Calculated properties

According to WC, MgZn₅Se₆ (Cm) has a cell volume per atom of 24 Å³ per atom.
According to HISS, Cd₃HgSeTe₃ (R3m) has an elastic stiffness c13 of 30.07 GPa, an elastic stiffness c33 of 76.50 GPa, an elastic stiffness c44 of 14.29 GPa, a ν (Hill average) of 0.338, a polycrystalline longitudinal sound velocity of 3.294 km s⁻¹ and a v_t (polycrystal) of 1.630 km s⁻¹.
According to DFT (r2SCAN), CaPbO2S (P4mm) has an electronic density of states near the Fermi level (within about 0.2 eV) of 0.161 states/eV per atom.
According to hybrid DFT (HSE06), GaAlB₂P₄ (Amm2) (-3% biaxial (001) strain at constant perpendicular cell length) has a lowest optical phonon frequency at Γ (imaginary shown as negative) of 103.6 cm-1.